crystal	space group	case	theory	remark	enthalpy of formation [eV per atom]	lab value
ordered Ag2HgSi0.5Ge0.5S3Te	Pm	-	DFT-r2SCAN	-	-0.29	-
Ta8 Zn1	I4/mmm	-	DFT-HSE06	doubtful: it includes the strain energy of another functional's geometry	0.01	-
Cr5 Si2 Ti1	P-4m2	-	DFT-PBEsol	-	-0.43	-
Hf1 S1 Se1	Cm	-	BEEF-vdW	doubtful: it includes the strain energy of another functional's geometry	-1.48	-
O8 W2 Zr1	P-3m1	-	r2SCAN+D3(BJ)	doubtful: it relaxed to a cell whose proportions differ from the given one's by over 8%	-2.65	-
N1 Ta1	I41md	-	r2SCAN+SOC	doubtful: it includes the strain energy of another functional's geometry	-1.28	N1 Ta1 (phase not stated): formation enthalpy -243.3 kJ/mol (298 K)
Cu5 Sc6 Zn1	Cmmm	-	DFT-HSE06	doubtful: it includes the strain energy of another functional's geometry	-0.29	-
Cd2 Hg1 S2 Se1	Cmc21	-	AM05	doubtful: it includes the strain energy of another functional's geometry	-0.44	-
Ag7 Cu3	P4/mmm	-	DFT-HSE06	doubtful: it includes the strain energy of another functional's geometry	0.03	-
Nb11 Ta1	Immm	-	MACE-MPA-0 (machine-learned potential)	doubtful: it relaxed to a cell whose proportions differ from the given one's by over 8%	0.00	-
Ca1 Ga2 Mg1	Fm-3m	-	DFT (LDA)	doubtful: it includes the strain energy of another functional's geometry	-0.39	-
As1 Au3 K1 Na2 P1	R3m	-	PBEsol+D3(BJ)	doubtful: it includes the strain energy of another functional's geometry	-0.37	-
ordered In0.25Ga0.75P0.25Sb0.75	P1	-	r2SCAN+SOC	doubtful: it includes the strain energy of another functional's geometry	-0.23	-
Ca1 Ga1 Ir2 Y1	Imm2	-	r2SCAN+D3(BJ)	-	-0.79	-
ordered In0.25Ga0.75Te0.5Se0.5	Cm	-	rev-vdW-DF2	-	-0.38	-
Ca1 La1 Si2	Cmcm	-	MACE-MPA-0 (machine-learned potential)	-	-0.63	-
ordered Cd0.2Hg0.4Zn0.4S	R3m	-	DFT-r2SCAN	-	-0.62	-
Ba5As2	C2/c	-	DFT-r2SCAN	-	-0.90	-
ordered Mg0.25Cd0.25Zn0.5Se0.75S0.25	Cm	-	MACE-MPA-0 (machine-learned potential)	-	-0.84	-
ordered Mg0.25Cd0.75B2	P6/mmm	-	WC	doubtful: it includes the strain energy of another functional's geometry	0.29	-
Ge1 Se1 Te3 Zr1	Cmc21	sheet, 1-layer	rVV10	-	-0.47	-
Ba3PdPt2Mn3Ga3	Cm	-	DFT-PBEsol	-	-0.34	-
Cd1 S4 Sc2	Fd-3m	-	DFT-PBEsol	-	-1.61	-
Ti4Ag4Cu4Al3Ga	P-43m	-	DFT-PBEsol	-	-0.17	-
W3P2N	P-62c	-	vdW-DF2	doubtful: it includes the strain energy of another functional's geometry	0.11	-
Ge1 Ir1 Zr1	Pnma	-	SevenNet-0 (machine-learned potential)	-	-0.89	-
Ni4 Pd1 Pt3 Sn8	I4mm	-	vdW-DF2	-	-0.11	-
Mg2AgGaSe3S	Cm	-	DFT-HSE06	-	-1.02	-
Al1 Ni3 Pd3 Ti5	Imm2	-	DFT-PBEsol	-	-0.50	-
PbCGe2Si6	Cm	-	DFT-r2SCAN	-	0.26	-
Li2CaAg2As2	R-3m	-	GAM	doubtful: it includes the strain energy of another functional's geometry	-0.25	-
As3 Mg1 Ni6 P1	P-6m2	-	MACE-MPA-0 (machine-learned potential)	-	-0.37	-